DFT results

r2SCAN with HSE06 band edges run on copper mercury oxide Cu₂HgO₄ [I4₁/a], Li dopant on a Hg site, Δμ from equilibrium with the host's decomposition products (remark: further charges may be stable) finished: formation energy with the Fermi level at midgap = 1.43 eV
DFT (r2SCAN) run on holmium tungsten boride HoWB₄ [Pbam], neutral B vacancy, Wyckoff position 4h (0.11, 0.55, 0.5), in the B-rich limit finished: unrelaxed defect formation energy = 3.78 eV
DFT (r2SCAN) run on potassium thallium oxide KTlO₂ [R-3m], (10-14) surface plane, outermost layer O, subsurface KTl, from the bulk band edges finished: CBM depth below vacuum = 3.44 eV
r2SCAN+rVV10 run on gold aluminum selenide AuAlSe₂ [Ibam], (010) surface plane, outermost layer Se, subsurface AuAl finished: perpendicular relaxation of the outermost selenium atoms away from the slab's central plane = 0.02 Å
DFT (r2SCAN) run on B2 AuZn [Pm-3m], (110) surface, ending in AuZn over AuZn finished: surface energy γ = 0.90 J/m2
hybrid DFT (HSE06) run on CsBrF₆(14-50) [R-3], outermost layer 2 F (out of CsBrF₆), subsurface CsBrF₄ (out of CsBrF₆) and CsBrF₆, from the bulk band edges finished: IP = 8.92 eV
DD-RSH-CAM run on CuPt-ordered GaAs₀.₅P₀.₅ [R3m], Mg dopant on a Ga site, Wyckoff position 3a (0, 0, 0.5) finished: charge-state transition level (0/1-) referenced to the VBM = 0.04 eV, charge-state transition level (0/1-) under the CBM = 1.88 eV
r2SCAN with HSE06 band edges run on RbNa2BO3 [Pmmn], O vacancy, site 4f at 0.54 0.25 0.66 (remark: further charges may be stable) finished: PL band width W(300 K) for hole capture by the 0 state = 0.80 eV
hybrid DFT (HSE06) run on RbBaScSi₃O₉ [P2₁/c], Rb vacancy (remark: further charges may be stable) finished: charge-state transition level (0/1-) referenced to the VBM = 0.66 eV, charge-state transition level (0/1-) under the CBM = 5.84 eV
r2SCAN with HSE06 band edges run on HfO2 [Pca21], K on Hf's site finished: emission FWHM at room temperature for electron capture in charge state -2 = 0.77 eV
hybrid DFT (HSE06) run on Al2O3, Cl migration by the interstitial mechanism, θ-phase, charge +1 (remark: this method missed its lab check) finished: migration energy along the [0 1 0] direction = 0.19 eV
DFT (r2SCAN) run on gadolinium tin oxide Gd₈Sn₃O₈ [C2/m] finished: NN Gd–O separation = 2.20 Å, NN Gd–Sn separation = 3.31 Å
DD-RSH-CAM run on strontium zinc arsenide SrZn₂As₂ [P-3m1], H interstitial finished: charge-state transition level (1+/1-) referenced to the VBM = 0.56 eV, charge-state transition level (1+/1-) under the CBM = 0.76 eV
r2SCAN with HSE06 band edges run on Y₄Si₂O₇S₃ [I4₁/amd], P dopant on a Si site, growth conditions giving the lowest defect formation energy finished: formation energy in the +1 charge state with the Fermi level at the valence band maximum = -0.74 eV, formation energy in the -1 charge state with the Fermi level at the valence band maximum = 4.93 eV
DFT (r2SCAN) run on YAg [Pm-3m], (111) surface, ending in Ag over Y finished: work function = 3.33 eV
DFT (r2SCAN) run on niobium ruthenium phosphide NbRuP [Pnma], (100) surface plane, outermost layer Nb, subsurface Ru finished: work function = 3.43 eV
DD-RSH-CAM run on ZnAs2O4 [P21/c], Li on Zn's site (remark: further charges may be stable) finished: charge-state transition level (0/1-) referenced to the VBM = 1.64 eV, charge-state transition level (0/1-) under the CBM = 4.37 eV
r2SCAN+rVV10 run on Ag2ZnSnTe4 [I-4], (001) surface, ending in half a plane of AgZn over 2 Te, from the bulk band edges finished: IP = 5.01 eV
r2SCAN+rVV10 run on zinc blende CdSe [F-43m], neutral Se vacancy, selenium-rich environment finished: unrelaxed defect formation energy = 3.64 eV, variation of the total magnetic moment = 0.0 Bohr magnetons
DFT (r2SCAN) run on Cu₂C₃S₃(110) [P-1], outermost layer a half-occupied layer of Cu, subsurface S finished: perpendicular relaxation of the outermost copper atoms away from the slab's central plane = -1.29 Å
DFT (r2SCAN) run on aluminum titanium oxide AlTi₂O₅ [Cmcm], (001) surface plane, outermost layer a half-occupied layer of AlO, subsurface O finished: surface energy γ = 1.30 J/m2
hybrid DFT (HSE06) run on barium silver palladium fluoride BaAg₂PdF₆ [C2/m], F vacancy, 4e site (0.25, 0.25, 0) finished: charge-state transition level (1+/0) referenced to the VBM = 2.42 eV, charge-state transition level (1+/0) under the CBM = 0.87 eV
DFT (r2SCAN) run on Ca-Cu-Sn compound CaCuSn₃ [Cmmm], (010) surface plane, outermost layer 2 Sn, subsurface Cu finished: work function = 4.94 eV
r2SCAN+rVV10 run on USb₂O₆(11-1) [C2/m], outermost layer 2 O, subsurface O finished: perpendicular relaxation of the outermost oxygen atoms away from the slab's central plane = -0.03 Å